First-principles data

Ru1 Ti1 (Pm-3m), rhenium impurity atoms dissolved, element-rich limits at μ_i = μ_i(pure element) or where a vacancy formation energy reaches zero, other compounds neglected by RPBE on r²SCAN geometries (remark: the same calculation in r2SCAN missed its lab check; may not be converged with the cell's size; this route is in doubt) -> equilibrium activation energy of diffusion by Ti vacancies, from its most stable site (Ru-rich) 5.43 eV, equilibrium activation energy of diffusion by Ti vacancies, from its most stable site (Ti-rich) 9.87 eV